formula, space group, theory, largest local moment [μ_B], saturation magnetic polarisation Js [T], absolute spin polarisation at the Fermi level [%], ferromagnetic stabilization energy relative to the lowest competing magnetic order [meV per magnetic atom]
Mn2Ge, Fmmm, r²SCAN, 3.53, 0.00, 0.00, -65